First-principles data

Task: estimate the rev-vdW-DF2 result for the band of the Si-O stretch of OH bonded to Si (mixed with the motion of the slab's own bonds; 4 modes per cell) at the reacting site before the step O-H* + SiMe3(NMe2) → O-SiMe2(NMe2)* + CH4 on a-SiO2 terminated by OH at an areal density of 4.1 nm⁻² (supercell cross-section 1.5 nm²) (remark: not checked against measurements; one small patch, and a learned potential made the glass).
Answer: out-of-plane IR intensity per cell 250 km/mol

Task: estimate the r2SCAN + Landauer transport result for C_i at the Σ9(221)[1-10] STGB in NiAl (CsCl type) (number of solute atoms per unit GB area = 1.35 nm⁻²) (remark: this method missed its lab check on pure metals' clean boundaries; a lower structure may exist; may not be converged).
Answer: segregation-induced change in GB specific resistance 0.010 fΩ m², specific resistance 1.12 fΩ m², ⟨R⟩, average electron reflection probability 54.3 % and G/A (Landauer) 0.4845 ×10¹⁵ S/m²

Task: estimate the r2SCAN + Boltzmann transport result for bcc molybdenum with its (100) face coated by a thin layer of melt-quenched TiN (surface cell of 159 Å², layer of 44 atoms/nm², ensemble average over 2 samples) (remark: this method missed its lab check; a learned potential made the layer; the bare face reconstructs in this cell; so thin a layer can crystallize, which makes the result depend on the cell; a lower electronic state was found but not used).
Answer: drift-momentum loss fraction 1 − p on electron scattering (specular = 0) 0.711 and excess resistivity × film thickness per surface, thick-film limit 9.09 μΩ cm nm

Q: What does HSE06 give for the point defect W_{Ga} in GaInO4Zn (P2/m) (cation-ordered structure, lowest-energy configuration for each charge state) (remark: not checked against measurements)?
A: The ΔV_rel (q = +3, E_F = E_V) is 16.9 Å^3, the relaxation volume at charge +3, Fermi level at the bottom of the conduction band is 28.0 Å^3, the gradient of formation energy against tensile biaxial strain, (001) plane, charge +3, p-type limit (E_F at VBM) is 103 meV/% and the dE^f/dε under [100] uniaxial tension, charge state +3, E_F = E_V is 1 meV/%.

Q: What does r2SCAN on r2SCAN+rVV10 geometries give for intact adsorbed CO on HfO2 (amorphous, 6.7 surface OH per nm²) (adsorption density 0.84 nm⁻²) (remark: one small patch, and a learned potential made the glass)?
A: The change in vacuum level on adsorption (after minus before) is -0.07 eV.

Task: estimate the HSE06 (partly with r2SCAN force constants) + T-matrix and Boltzmann transport result for the point defect Y_{Ga} in beta-Ga2O3 (C2/m) (octahedral Ga position, charge q = 0, defect density 1e20 cm⁻³, isotropic average) (remark: the same calculation in r2SCAN missed its lab check).
Answer: lattice contribution to thermal conductivity at 300 K including boundary scattering with L_b = 20 nm 5.11 W/mK, lattice contribution to thermal conductivity at 300 K including boundary scattering with L_b = 100 nm 7.81 W/mK and lattice contribution to thermal conductivity at 300 K including boundary scattering with L_b = 1000 nm 11.5 W/mK

Q: What does RPBE ΔSCF on r2SCAN+rVV10 geometries give for a surface Ta atom (bonded to H and 10 Ta; level with the adsorbate-free surface's top heavy atom; one of 2 alike) beside reacted EtSH (split into C2H5S (on Ta) and H (on Ta)) on bare (110)-oriented tantalum surface (adsorption density 0.81 nm⁻²) (remark: its lab check passed, but had no case like this; other products may be lower)?
A: The E_B(Ta 4f7/2) (E_F = 0, calibrated to one experimental line) is 22.01 eV and the tantalum 4f7/2 core-electron binding energy shift (ΔCEBE) from the same level in the substrate is 0.44 eV.

Q: What does r2SCAN on HSE06 geometries give for the H_{i}-V_{O} complex in HfO4Si (I4_1/amd) (charge -2, spin 1/2, about C1 symmetry, nucleus: O with 1 Si at 1.72 Å and 2 Hf at 2.09 to 2.21 Å, 3.79 Å from the atom with the most spin)?
A: The local spin population from Voronoi analysis is 0.021 electrons.